Calculated properties

crystal & case & method & remark & initial-state oxygen 1s core-electron binding energy minus its mean value in the film without defects [eV] & initial-state O 1s core-level binding energy shift relative to the same atom in the defect-free structure [eV] \\
\hline
amorphous InGaZnO$_4$ quenched at 270 K/ps & O atom (bonded to 2 In, 1 Ga and 1 Zn; 3.92 Å from the defect) at interstitial H (charge +1; as a hydroxyl; nearest metals Zn at 2.4 Å, Zn at 2.5 Å, Ga at 2.6 Å, In at 2.8 Å and Zn at 2.8 Å) & r²SCAN & not checked against measurements; a learned potential made the glass; includes a lasting rearrangement of the glass; without the cell's charged background, about 0.2 eV higher per unit of positive charge; with the core hole its sign may differ & 0.72 & 0.08 \\
indium gallium oxide (amorphous, 1 In per 5 Ga) & O atom (bonded to 3 Ga; 2.54 Å from the defect) at an O vacancy holding one H (charge +1; as H on metal; the missing O was bonded to 3 Ga; nearest metals Ga at 1.8 Å, Ga at 1.8 Å, Ga at 2.2 Å, Ga at 3.5 Å and Ga at 3.9 Å) & r²SCAN & not checked against measurements; a learned potential made the glass; without the cell's charged background, about 0.2 eV higher per unit of positive charge; with the core hole its sign may differ & 1.24 & 0.47 \\
amorphous In-Ga-Zn oxide (In:Ga:Zn = 1:3:2) & O atom (bonded to 1 In and 2 Ga; 2.95 Å from the defect) at interstitial H (charge +1; as a hydroxyl; nearest metals Zn at 2.4 Å, Zn at 2.5 Å, In at 2.6 Å, Zn at 2.7 Å and Zn at 3.0 Å) & r²SCAN & not checked against measurements; a learned potential made the glass; without the cell's charged background, about 0.2 eV higher per unit of positive charge; with the core hole its sign may differ & 0.12 & -0.12 \\
amorphous In-Ga-Zn oxide (In:Ga:Zn = 1:4:1) & O atom (bonded to 1 In and 3 Ga; 2.82 Å from the defect) at interstitial H (charge -1; as H on metal; nearest metals Ga at 1.6 Å, Ga at 2.2 Å, Ga at 3.2 Å, Ga at 3.3 Å and In at 3.4 Å) & r²SCAN & not checked against measurements; a learned potential made the glass; usually not the lowest form at this charge; includes a lasting rearrangement of the glass; without the cell's charged background, about 0.2 eV higher per unit of positive charge; with the core hole its sign may differ & 0.58 & -0.08 \\